{"compound": "ZnMo2O4", "space_group": "P1", "method": "r²SCAN+U shifted to the HSE06 gap", "calculated absorption onset energy minus bandgap [eV]": 0.63, "direct-transition absorption onset at α = 10 × 10⁴ cm⁻¹ [eV]": 3.69, "coefficient of direct absorption for 589 nm light [per μm]": 0.00, "ideal solar cell efficiency η (thickness L = 0.5 μm, direct absorption) [%]": 3.7}